DFT results

La2NiTiO6 (P21/c), neutral Ti vacancy by r2SCAN+U -> change of the net moment by a vacancy 0.00 μB